- K3BiBr6 (P2_1/c): r2SCAN+rVV10 energy offset between the first and second valence bands 0.00 eV
- C13H7Cl3O2 (P-1): r2SCAN+rVV10 energy offset between the first and second valence bands 0.08 eV
- C4H6S4 (P2_1/c): r2SCAN+rVV10 energy offset between the first and second valence bands 0.00 eV
- K4AuBr2Cl (P2/m): r2SCAN+rVV10 energy offset between the first and second valence bands 0.90 eV
- PrNdZn2Sb2O2 (P4mm): r2SCAN energy offset between the first and second valence bands 0.00 eV
- LiCeCuS3 (P2_1/m): r2SCAN energy offset between the first and second valence bands 0.00 eV
- Dy6SeO12 (R-3): r2SCAN energy offset between the first and second valence bands 0.00 eV
- Ca2SnBr6 (P-31m): r2SCAN+rVV10 energy offset between the first and second valence bands 1.47 eV